Simulation summary

At the ωB97M-V//r²SCAN+rVV10 level, the reaction O-BCl2* + H2O → O-BCl(OH)* + HCl (co-reactant's ligand exchange; following O-H* + BCl3 → O-BCl2* + HCl; the grafted B is bonded to one O and one OH of the surface) on OH-covered a-InGaZnO4 with 6.9 OH nm⁻² (1.16 nm² supercell) (remark: not checked against measurements; one patch of a glass that a learned potential made; the starting surface has a lower form) shows a reaction energy (from the separated reactants to the separated products, at the best site found) of -0.31 eV.
At the PBE0-D3(BJ) on r²SCAN+rVV10 geometries level, the reaction W-O + H2S → W-SH + H-O of one molecule with one W-O bond in amorphous WO3 (at one 1.7 Å bond picked for a low transition state, with the attacked W bonded to 4 O, and the leaving O to 1 W) (remark: the same calculation in r2SCAN+rVV10 missed its lab check on reaction energies; a learned potential made the glass; other bonds change too; its cells are open ones, with large voids; the search is unsure in glasses with a metal; the attacked bond doesn't fully break) shows a reaction energy (from the free gas and the empty glass, negative if favourable) of -1.14 eV.
According to r²SCAN on r²SCAN+rVV10 geometries, the reaction La-O + HCl → La-Cl + H-O of one molecule with one La-O bond in amorphous La2Si2O7 (lowest found in a search over such bonds) (remark: the same calculation in r2SCAN+rVV10 missed its lab check on reaction energies; a learned potential made the glass; the search is unsure in glasses with a metal; the attacked bond doesn't fully break) has a reaction energy (from the free gas and the empty glass, negative if favourable) of -1.58 eV.
At the r²SCAN+rVV10//rev-vdW-DF2 level, conversion of adsorbed cyclo[CCCCHCH] to adsorbed CCHCHCC on Ti5Si3(0001) terminated by both Si and Ti (remark: not checked against measurements; run without spin, with rev-vdW-DF2's change with spin added; the program warned about an electronic state) shows a reaction energy (each species adsorbed separately) of 0.90 eV.
According to RPBE//rev-vdW-DF2, the reaction MoBr4* + SiCl3* → MoBr3* + SiBrCl3* on hexagonal MoSi2(10-11) with Si termination (remark: this method puts whole depositions too far uphill; the surface itself rearranges) has a reaction energy (each species adsorbed separately) of -0.11 eV.
At the optB88-vdW//rev-vdW-DF2 level, the reaction Rh(acac)3* → Rh(CH3C(O)CC(CH3)O)(acac)2* + H* on Al/Rh-terminated RhAl(110) (acac: acetylacetonate) (remark: this method puts whole depositions too far uphill; the surface itself rearranges; close to its periodic image, so may depend on the cell's size) shows a reaction energy (each species adsorbed separately) of -2.11 eV.
According to rev-vdW-DF2//r²SCAN+rVV10, the etch step CH2F2(g) → CH2F (on 1 N) + F (on 1 Si), with the surface's N-Si parted (CH2F2 breaking its C-F bond) on pristine β-Si3N4(10-10) (cell area 1.32 nm²) (remark: not checked against measurements) has a reaction energy (from the separated reactants to the product) of -4.62 eV.
According to rev-vdW-DF2, the dissociation step *SiF2N(CH3)2 → *N(CH3)2 + *SiF2 on the (110) facet of CoSi2 terminated by both Co and Si (remark: not checked against measurements) has a reaction energy (each species adsorbed separately) of 0.16 eV.
At the rev-vdW-DF2 level, the elementary step CH3CH2OH* → CH3CHOH* + H* on F-covered Rh(111) with 9.9 preadsorbed F atoms per nm² (supercell area of 1.01 nm²) (remark: not checked against measurements; includes a transfer of charge that depends on the cell, and is probably overstated) shows a reaction energy (each species adsorbed separately) of -0.29 eV.
According to rev-vdW-DF2, the step SiH4* + F* → SiH3* + HF* on Mo(321) with a preadsorbed F coverage of 10.8 nm⁻² (supercell area of 1.11 nm²) (remark: not checked against measurements; the layer rearranges into a higher form than its reference, and a lower one may exist; an adsorbed state may be short-lived; it may split as it lands) has a reaction energy (each species adsorbed separately) of 0.46 eV.
At the r²SCAN+rVV10//rev-vdW-DF2 level, the reaction Al(Me-amd)* → Al* + Me-amd* on Al/Cu-terminated θ-CuAl2(101) (Me-amd: N,N'-dimethylacetamidinate) (remark: this method puts whole depositions too far uphill) shows a reaction energy (each species adsorbed separately) of 0.32 eV.
According to HSE06-D3(BJ)//r²SCAN+rVV10, the reaction SiH2CH3* + H* → SiH2* + CH4(g) (elimination from an adsorbed fragment; the group's CH3 leaves with the other site's H) at neighbouring atoms of two dimers in one row (Ge-SiH2CH3 and Ge-H) on otherwise H-covered Ge(001)-2×1 (2.56 nm² cell) (remark: not checked against measurements; a state with two lone dangling bonds may have a lower, spin-polarized form; other bonds change too; the path's product lies well above the lowest) has a reaction energy (to the adsorbed products, before desorption) of 1.34 eV.
According to r²SCAN+rVV10//rev-vdW-DF2, the reaction HfH(Cp)* → Hf(Cp)* + H* on Hf/N-terminated HfN(100) (remark: this method puts whole depositions too far uphill) has a reaction energy (each species adsorbed separately) of 0.73 eV.
According to r²SCAN+rVV10, the etch step (*N)(*O)2Si(NH2) + HF(g) + HF(g) → (*N)(*O)SiF(NH2) + *OH + HF(g) (HF breaking the Si-O back bond, with a second HF as the proton's relay) on amorphous Si2N2O with 1.7 NH2, 3.4 OH and 3.4 NH per nm² (at the Si that starts bonded to O at 1.63, O at 1.64, N at 1.71 and N at 1.72 Å, whose 1.63 Å bond breaks, 1.18 nm² cell) (remark: not checked against measurements; its edge-sharing tetrahedra may be unusually reactive; one patch of a glass that a learned potential made; one site of one small amorphous model; the surface is metastable, as it has a lower form) has a reaction energy (from the separated reactants to the separated products) of -0.43 eV and a reaction energy (from the separated reactants to the adsorbed products, before desorption) of -1.16 eV.
At the r²SCAN+rVV10//rev-vdW-DF2 level, the step in which adsorbed CH2CH(O)CCH and adsorbed O react to give adsorbed CHCCH(CH)O and adsorbed OH on Ir(100) (remark: not checked against measurements) shows a reaction energy (each species adsorbed separately) of -0.27 eV.
According to PBE0-D3(BJ) on r²SCAN+rVV10 geometries, the reaction Si-O + HBr → Si-Br + H-O of one molecule with one Si-O bond in vitreous MgSiO3 (reaction at Si in 4-fold O coordination, cleaving a representative 1.61 Å bond to O that is linked to 1 Si and 2 Mg at 112° and 125° to the cleaved bond) (remark: the same calculation in r2SCAN+rVV10 missed its lab check on reaction energies; a learned potential made the glass; other bonds change too; the search is unsure in glasses with a metal; the molecule splits at another bond first; counted from a lower form of the glass) has a reaction energy (from the free gas and the empty glass, negative if favourable) of 1.04 eV.
According to r²SCAN on r²SCAN+rVV10 geometries, the reaction Te-O + HF → Te-F + H-O of one molecule with one Te-O bond in vitreous TeO2 (attack at the Te of one TeO4 unit, 2.13 Å bond taken as typical, leaving O shared by 2 Te with a bridging angle of 132°) (remark: the same calculation in r2SCAN+rVV10 missed its lab check on reaction energies; a learned potential made the glass; other bonds change too; the molecule splits at another bond first; the attacked bond doesn't fully break) has a reaction energy (from the free gas and the empty glass, negative if favourable) of 0.00 eV.
According to rev-vdW-DF2, the elementary step HCO* → CH* + O* on δ-phase Ni2Si(100) in the b < a < c axis setting (Ni termination) with Si pre-adsorbed at 15.3 per nm² (supercell area of 1.05 nm²) (remark: not checked against measurements) has a reaction energy (each species adsorbed separately) of -1.85 eV.
According to r²SCAN+rVV10//rev-vdW-DF2, the reaction Zr(CH3CH(CH2)CH3)CpCl2* → ZrCpCl2* + CH3CH(CH2)CH3* on Al-terminated D023-ZrAl3(110) (remark: this method puts whole depositions too far uphill) has a reaction energy (each species adsorbed separately) of -0.79 eV.
According to RPBE//rev-vdW-DF2, the reaction Al(CH3CH(CH2)CH3)2(iPr-amd)* → Al(CH3CH(CH2)CH3)2* + iPr-amd* on Al-terminated NiAl(100) (iPr-amd: N,N'-diisopropylacetamidinate) (remark: this method puts whole depositions too far uphill) has a reaction energy (each species adsorbed separately) of -1.93 eV.
At the RPBE//r²SCAN+rVV10 level, the reaction SiH3* + H* → SiH4(g) (recombinative desorption) at two neighbouring top atoms (N-SiH3 and N-H) on H/InN(000-1), with the reaction site excluded from the H coverage (fractional H surface coverage 0.75, slab supercell with 1.30 nm² surface area per side) (remark: not checked against measurements) shows a reaction energy (to the separated products) of 4.51 eV.
At the HSE06-D3(BJ)//r²SCAN+rVV10 level, the etch step (*Si)GeCl3 + *Si-Cl → *Si-*Si + GeCl4(g), where the two that stay were already bonded before the step (GeCl4 leaving, with a neighbour's Cl; once the site has reacted with 2 HCl) on Si0.5Ge0.5(100)-(2×1), with one Cl on each dimer atom (at the Ge that starts bonded to Cl at 2.15, Cl at 2.16, Cl at 2.16 and Si at 2.45 Å, whose 2.45 Å bond breaks, 1.22 nm² cell) (remark: not checked against measurements; includes the strain of a crowded layer; may include the relief of strain in an etched pit; one random arrangement of the alloy) shows a reaction energy (to the adsorbed products, before desorption) of 1.36 eV.
At the ωB97M-V//r²SCAN+rVV10 level, the ligand transfer F* + Al(CH3)3 → CH3* + AlF(CH3)2, which hands CH3 to a top Al atom (originally bonded to 3 O and 3 F; already with 1 CH3 in place of as many F) on fluorinated α-Al2O3 (0001) surface with an F coverage of 15.3 nm⁻² (1.37 nm² supercell) (remark: not checked against measurements; a surface atom is also pulled from its site; other bonds change too) shows a reaction energy (from the separated reactants to the adsorbed products, before desorption) of 0.24 eV.
At the ωB97M-V//r²SCAN+rVV10 level, the reaction O-SnMe3* + H2O → O-SnMe2(OH)* + CH4 (co-reactant's ligand exchange; following O-H* + SnMe4 → O-SnMe3* + CH4; the grafted Sn is bonded to one O of the surface) on hydroxylated rutile SnO2(110), with 4.7 terminal OH and 4.7 bridging OH per nm² (1.29 nm² cell) (remark: not checked against measurements; other bonds change too; sensitive to the slab's thickness) shows a reaction energy (from the separated reactants to the separated products) of -0.88 eV, a reaction energy (from the separated reactants to the adsorbed products, before desorption) of -1.09 eV and a desorption energy of the gaseous product of 0.22 eV.